First-principles data

low-cristobalite SiO₂(101) (single-silanol coverage: 4.9 nm⁻²), band of the bend of CH bonded to two C and Hf (the 4th highest in wavenumber of 5 such; 2 modes per cell) at the reacting site before the step O-Hf(C5H5)(OH)2* + H2O → O-Hf(OH)3* + CpH (earlier: HfCp(NMe2)3 binds at O-H and loses NMe2 as HNMe2, then H2O replaces the grafted group's NMe2 with OH, releasing HNMe2 (twice)), 1.6 nm² cell | PBEsol (remark: such values missed their lab check in r2SCAN+rVV10) | mean harmonic wavenumber weighted by IR intensity 883 cm⁻¹